Computed values

[GGA-PBEsol] PdNiSi2 (Pmn21), -3.6% biaxial strain in the (010) plane, other dimensions held: density of states within about 0.2 eV of the Fermi level = 0.283 states/eV per atom, mean in-plane stress, positive in tension = -16.94 GPa
[GGA-PBEsol] ordered ScGe₀.₅Si₀.₅ (Amm2), (001) biaxial strain, ε = +1%: density of states within about 0.2 eV of the Fermi level = 0.513 states/eV per atom, mean Fermi velocity = 4.385 10⁵ m/s, energy relative to the unstrained cell = 2.705 meV/atom, mean in-plane stress, positive in tension = 2.490 GPa